First-principles data

We ran r2SCAN+rVV10 on a C atom (bonded to O and Mo; one of 4 alike) of intact adsorbed Mo(CO)6 on clean h-La2O3(0001) surface (coverage 0.83 per nm²) (remark: a bond of the surface opens) and found that its d(C–O) is 1.15 Å, its d(C–Mo) is 2.03 Å and its vertical position with respect to the top non-H surface atom prior to adsorption is 2.7 Å.